A15 Mo<sub>3</sub>Si, Ga<sub>Mo</sub>, 1 in every 24 substituted; r²SCAN; density of states within about 0.4 eV of the Fermi level: 0.477 states/eV per atom
titanium iridium silicide Ti<sub>3</sub>Ir<sub>2</sub>Si<sub>3</sub> (Cmcm); GGA-PBEsol; density of states within about 0.4 eV of the Fermi level: 0.656 states/eV per atom
barium vanadium phosphide BaV<sub>2</sub>P<sub>2</sub> (I4/mmm), As<sub>P</sub>, 1 in every 10 substituted; r²SCAN; density of states within about 0.4 eV of the Fermi level: 0.645 states/eV per atom
FePt<sub>3</sub> intermetallic (P4/mmm), Cr<sub>Pt</sub> (site 2 of 2), 1 in every 24 substituted; r²SCAN (remark: doubtful: the run may have ended in a false, metastable or unconverged electronic or spin state); density of states within about 0.4 eV of the Fermi level: 0.699 states/eV per atom; spin polarisation near the Fermi level: 5.12 %; net spin moment of the cell: 2.863 μB
nickel aluminum silicide Ni<sub>12</sub>AlSi<sub>3</sub> (P4/mmm), Pt<sub>Ni</sub> (site 3 of 5), doped with 8.33% platinum; GGA-PBEsol; density of states within about 0.4 eV of the Fermi level: 0.768 states/eV per atom
ordered Zr<sub>0.25</sub>Ti<sub>0.75</sub>N (I4/mmm), C<sub>N</sub> (next to 4 Ti and 2 Zr), 1 in every 16 substituted; r²SCAN; density of states within about 0.4 eV of the Fermi level: 0.407 states/eV per atom
copper nickel telluride CuNi<sub>5</sub>Te<sub>8</sub> (I-4m2); HSE; density of states within about 0.4 eV of the Fermi level: 0.479 states/eV per atom
CaZn<sub>4</sub>Al<sub>2</sub> intermetallic (I4/mmm); HSE03; density of states within about 0.4 eV of the Fermi level: 0.354 states/eV per atom
BaPtZn intermetallic (P6<sub>3</sub>/mmc), neutral V<sub>Pt</sub>, 36-atom supercell; HSE; density of states within about 0.4 eV of the Fermi level: 0.372 states/eV per atom
Ru<sub>3</sub>Pt<sub>5</sub>Al<sub>8</sub> intermetallic (Pm-3m); DFT-LDA (remark: doubtful); density of states within about 0.4 eV of the Fermi level: 0.426 states/eV per atom
RuFe<sub>2</sub>Al<sub>3</sub> intermetallic (P4/mmm); GGA-PBEsol (remark: doubtful: it relaxed to a cell whose proportions differ from the given one's by over 8%); density of states within about 0.4 eV of the Fermi level: 0.993 states/eV per atom; spin polarisation near the Fermi level: -45.02 %; largest spin moment on one atom: 0.818 μB
YbCuBi (Cmc21), Zn substituting for Cu, 1 in 8; mBEEF (remark: doubtful); density of states within about 0.4 eV of the Fermi level: 0.204 states/eV per atom
NbRu<sub>2</sub>Al intermetallic (Fm-3m), Sb<sub>Ru</sub>, 1 in every 16 substituted; SOGGA; density of states within about 0.4 eV of the Fermi level: 0.457 states/eV per atom
Mg<sub>4</sub>Bi<sub>3</sub> intermetallic (I-43d), neutral V<sub>Mg</sub>, 28-atom supercell; r²SCAN; density of states within about 0.4 eV of the Fermi level: 0.541 states/eV per atom
barium lanthanum selenide BaLa<sub>2</sub>Se<sub>3</sub> (P-3m1), neutral La<sub>Ba</sub>, 24-atom supercell; WC; density of states within about 0.4 eV of the Fermi level: 0.540 states/eV per atom
La8SiSb5 (I-4), neutral La interstitial, 28-atom cell; r²SCAN; density of states within about 0.4 eV of the Fermi level: 0.834 states/eV per atom